DFT results

LaSbO4 (space group #14), evaluated at temperature T = 600 K by r2SCAN -> median mean free path Λ of thermal energy carriers 7.4 nm, median heat-carrier speed 2.0 km s⁻¹, median relaxation time τ of the heat carriers 3.5 ps
Ba3Ge2N2 (space group #11) by HSE06 + spin-orbit coupling -> undoped electrical conductivity normalised by relaxation time τ (third principal axis, 300 K) 2.7 ×10¹⁸ per Ω m s, undoped electrical conductivity normalised by relaxation time τ (third principal axis, 600 K) 2.7 ×10¹⁸ per Ω m s, undoped electrical conductivity normalised by relaxation time τ (third principal axis, 900 K) 2.7 ×10¹⁸ per Ω m s